{"formula": "an extra Br atom in amorphous TaN", "case": "in one cell, at the most stable site, with nearby atoms Ta 2.55, N 2.81, N 2.84, N 2.86, Ta 2.86, Ta 2.92, Ta 3.00, Ta 3.06, Ta 3.14 Å away", "xc": "r²SCAN", "remark": "a learned potential made the glass", "vibrational frequency of Br in the fixed host (lowest of three modes) [cm⁻¹]": 121, "vibrational frequency of Br in the fixed host (middle of three modes) [cm⁻¹]": 151, "vibrational frequency of Br in the fixed host (highest of three modes) [cm⁻¹]": 221}